DFT results

When Ga3PtSc3Si2 (P-62m, hexagonal) is calculated with r2SCAN, the resistivity from phonons at 300 K (in the basal plane) is 54.65 μΩ cm, the resistivity from phonons at 300 K (along c) is 81.69 μΩ cm, the electron-phonon coupling constant λ is 0.797 and the electrons' mean free path at 300 K is 4.201 nm. We ran PBEsol on AlCaNi2 (R-3m, rhombohedral) (using the CaNi2Ga cell parameters) and found that its resistivity from phonons at 300 K (in the basal plane) is 7.723 μΩ cm, its resistivity from phonons at 300 K (along c) is 36.26 μΩ cm, its electron-phonon coupling constant λ is 0.278 and its electrons' mean free path at 300 K is 9.704 nm. When Al4AuInY (P4/mmm, tetragonal) (using the YRhInAl4 cell parameters) is calculated with PBEsol, the resistivity from phonons at 300 K (in the basal plane) is 17.66 μΩ cm, the resistivity from phonons at 300 K (along c) is 31.82 μΩ cm, the electron-phonon coupling constant λ is 0.432 and the electrons' mean free path at 300 K is 8.790 nm. When CuIn2Nb (P4/mmm, tetragonal) is calculated with r2SCAN, the resistivity from phonons at 300 K (in the basal plane) is 10.11 μΩ cm, the resistivity from phonons at 300 K (along c) is 8.718 μΩ cm, the electron-phonon coupling constant λ is 0.133 and the electrons' mean free path at 300 K is 22.23 nm. We ran r2SCAN on Mg3AuCu2 (P-3m1) and found that its resistivity from phonons at 300 K (in the basal plane) is 5.368 μΩ cm, its resistivity from phonons at 300 K (along c) is 5.372 μΩ cm, its electron-phonon coupling constant λ is 0.308 and its electrons' mean free path at 300 K is 18.63 nm. We ran PBEsol on SiZn2Zr (P4/mmm, tetragonal) (using the TiZn2Si cell parameters) and found that its resistivity from phonons at 300 K (in the basal plane) is 5.344 μΩ cm, its resistivity from phonons at 300 K (along c) is 8.718 μΩ cm, its electron-phonon coupling constant λ is 0.198 and its electrons' mean free path at 300 K is 21.85 nm. We ran r2SCAN on CSi2Ti6 (P-62m, hexagonal) and found that its resistivity from phonons at 300 K (in the basal plane) is 57.27 μΩ cm, its resistivity from phonons at 300 K (along c) is 8.439 μΩ cm, its electron-phonon coupling constant λ is 0.160 and its electrons' mean free path at 300 K is 10.53 nm. When bcc vanadium metal (+1.5% uniaxial strain parallel to [111]) is calculated with PBEsol, the resistivity from phonons at 300 K (in the basal plane) is 25.35 μΩ cm, the resistivity from phonons at 300 K (along c) is 24.94 μΩ cm, the electron-phonon coupling constant λ is 1.720 and the electrons' mean free path at 300 K is 1.543 nm. In experiments on unstrained V (Im-3m), the resistivity is 20 μΩ cm (293 K). In experiments on unstrained V (bcc, Im-3m), the resistivity is 19 μΩ cm and the electron–phonon coupling constant is 0.6. When ScPdSi (P-62m) is calculated with r2SCAN, the resistivity from phonons at 300 K (in the basal plane) is 52.85 μΩ cm, the resistivity from phonons at 300 K (along c) is 22.37 μΩ cm, the electron-phonon coupling constant λ is 0.463 and the electrons' mean free path at 300 K is 4.413 nm. We ran PBEsol on hexagonal close-packed zirconium and found that its resistivity from phonons at 300 K (in the basal plane) is 54.09 μΩ cm, its resistivity from phonons at 300 K (along c) is 43.84 μΩ cm, its electron-phonon coupling constant λ is 0.737 and its electrons' mean free path at 300 K is 3.043 nm. As measured, Zr (P63/mmc) has a resistivity of 41 μΩ cm (293 K, soft), a resistivity of 40 μΩ cm (hexagonal, 273 K) and an electron–phonon coupling constant of 0.41 (hcp). We ran r2SCAN on Mo2NiTi3 (P4/mmm, tetragonal) and found that its resistivity from phonons at 300 K (in the basal plane) is 29.95 μΩ cm, its resistivity from phonons at 300 K (along c) is 59.33 μΩ cm, its electron-phonon coupling constant λ is 0.887 and its electrons' mean free path at 300 K is 2.384 nm. We ran r2SCAN on SbTiZr (P4/nmm, tetragonal) and found that its resistivity from phonons at 300 K (in the basal plane) is 21.19 μΩ cm, its resistivity from phonons at 300 K (along c) is 57.35 μΩ cm, its electron-phonon coupling constant λ is 0.293 and its electrons' mean free path at 300 K is 6.695 nm. When AsCa4Sn (P4/mmm, tetragonal) is calculated with r2SCAN, the resistivity from phonons at 300 K (in the basal plane) is 57.37 μΩ cm, the resistivity from phonons at 300 K (along c) is 42.97 μΩ cm, the electron-phonon coupling constant λ is 0.252 and the electrons' mean free path at 300 K is 7.360 nm. When MoP (P-6m2) is calculated with r2SCAN, the resistivity from phonons at 300 K (in the basal plane) is 12.47 μΩ cm, the resistivity from phonons at 300 K (along c) is 9.165 μΩ cm, the electron-phonon coupling constant λ is 0.281 and the electrons' mean free path at 300 K is 10.64 nm. When AlGaMg6 (P4/mmm, tetragonal) is calculated with r2SCAN, the resistivity from phonons at 300 K (in the basal plane) is 7.308 μΩ cm, the resistivity from phonons at 300 K (along c) is 7.676 μΩ cm, the electron-phonon coupling constant λ is 0.412 and the electrons' mean free path at 300 K is 13.54 nm. We ran PBEsol on YO (yttrium(II) oxide) (P63/mmc, hexagonal) and found that its resistivity from phonons at 300 K (in the basal plane) is 42.36 μΩ cm, its resistivity from phonons at 300 K (along c) is 11.04 μΩ cm, its electron-phonon coupling constant λ is 0.373 and its electrons' mean free path at 300 K is 6.893 nm. We ran r2SCAN on Zr2N (P42/mnm) and found that its resistivity from phonons at 300 K (in the basal plane) is 43.90 μΩ cm, its resistivity from phonons at 300 K (along c) is 15.81 μΩ cm, its electron-phonon coupling constant λ is 0.409 and its electrons' mean free path at 300 K is 5.802 nm. We ran r2SCAN on Ga2GeRu2 (P-3m1, trigonal) and found that its resistivity from phonons at 300 K (in the basal plane) is 23.72 μΩ cm, its resistivity from phonons at 300 K (along c) is 31.84 μΩ cm, its electron-phonon coupling constant λ is 0.558 and its electrons' mean free path at 300 K is 4.650 nm. When C2InSeZr4 (P-6m2, hexagonal) is calculated with r2SCAN, the resistivity from phonons at 300 K (in the basal plane) is 14.77 μΩ cm, the resistivity from phonons at 300 K (along c) is 40.06 μΩ cm, the electron-phonon coupling constant λ is 0.151 and the electrons' mean free path at 300 K is 17.20 nm. When CaRhSi (P4/nmm, tetragonal) is calculated with r2SCAN, the resistivity from phonons at 300 K (in the basal plane) is 18.00 μΩ cm, the resistivity from phonons at 300 K (along c) is 21.42 μΩ cm, the electron-phonon coupling constant λ is 0.247 and the electrons' mean free path at 300 K is 9.544 nm. We ran PBEsol on ZrTiB4 (P6/mmm) (2 + 2 superlattice) and found that its resistivity from phonons at 300 K (in the basal plane) is 5.590 μΩ cm, its resistivity from phonons at 300 K (along c) is 8.034 μΩ cm, its electron-phonon coupling constant λ is 0.125 and its electrons' mean free path at 300 K is 41.08 nm. We ran r2SCAN on La2RhNiB2N2 (P-4m2) and found that its resistivity from phonons at 300 K (in the basal plane) is 25.73 μΩ cm, its resistivity from phonons at 300 K (along c) is 19.97 μΩ cm, its electron-phonon coupling constant λ is 0.416 and its electrons' mean free path at 300 K is 7.792 nm. When MgSn3 (I4/mmm) is calculated with PBEsol, the resistivity from phonons at 300 K (in the basal plane) is 20.06 μΩ cm, the resistivity from phonons at 300 K (along c) is 16.70 μΩ cm, the electron-phonon coupling constant λ is 1.286 and the electrons' mean free path at 300 K is 4.780 nm. When Nb3Ag2 (I4/mmm) is calculated with r2SCAN, the resistivity from phonons at 300 K (in the basal plane) is 25.22 μΩ cm, the resistivity from phonons at 300 K (along c) is 28.20 μΩ cm, the electron-phonon coupling constant λ is 0.546 and the electrons' mean free path at 300 K is 5.182 nm. We ran r2SCAN on MgRh2Al (P4/mmm) and found that its resistivity from phonons at 300 K (in the basal plane) is 2.965 μΩ cm, its resistivity from phonons at 300 K (along c) is 3.223 μΩ cm, its electron-phonon coupling constant λ is 0.106 and its electrons' mean free path at 300 K is 39.00 nm. When MoSi2W (P4mm, tetragonal) is calculated with r2SCAN, the resistivity from phonons at 300 K (in the basal plane) is 18.38 μΩ cm, the resistivity from phonons at 300 K (along c) is 23.89 μΩ cm, the electron-phonon coupling constant λ is 0.255 and the electrons' mean free path at 300 K is 11.54 nm. When Mg2Si2Y (I4/mmm, tetragonal) is calculated with PBEsol, the resistivity from phonons at 300 K (in the basal plane) is 23.00 μΩ cm, the resistivity from phonons at 300 K (along c) is 11.89 μΩ cm, the electron-phonon coupling constant λ is 0.378 and the electrons' mean free path at 300 K is 8.667 nm. We ran r2SCAN on Ag3In (I4/mmm, tetragonal) and found that its resistivity from phonons at 300 K (in the basal plane) is 5.216 μΩ cm, its resistivity from phonons at 300 K (along c) is 5.398 μΩ cm, its electron-phonon coupling constant λ is 0.335 and its electrons' mean free path at 300 K is 18.26 nm. We ran PBEsol on GaNi2Ta (P4/mmm, tetragonal) (using the VNi2Ga cell parameters) and found that its resistivity from phonons at 300 K (in the basal plane) is 9.522 μΩ cm, its resistivity from phonons at 300 K (along c) is 12.21 μΩ cm, its electron-phonon coupling constant λ is 0.379 and its electrons' mean free path at 300 K is 8.068 nm. When Ga4Pt2Sc (R-3m, rhombohedral) is calculated with r2SCAN, the resistivity from phonons at 300 K (in the basal plane) is 14.97 μΩ cm, the resistivity from phonons at 300 K (along c) is 21.17 μΩ cm, the electron-phonon coupling constant λ is 0.276 and the electrons' mean free path at 300 K is 12.74 nm. When AlMoTi2 (P4/mmm, tetragonal) is calculated with r2SCAN, the resistivity from phonons at 300 K (in the basal plane) is 23.73 μΩ cm, the resistivity from phonons at 300 K (along c) is 39.98 μΩ cm, the electron-phonon coupling constant λ is 0.469 and the electrons' mean free path at 300 K is 5.271 nm. We ran PBEsol on Ga6HfTi (P4/mmm, tetragonal) (using the ScHfGa6 cell parameters) and found that its resistivity from phonons at 300 K (in the basal plane) is 21.38 μΩ cm, its resistivity from phonons at 300 K (along c) is 21.10 μΩ cm, its electron-phonon coupling constant λ is 0.863 and its electrons' mean free path at 300 K is 4.533 nm.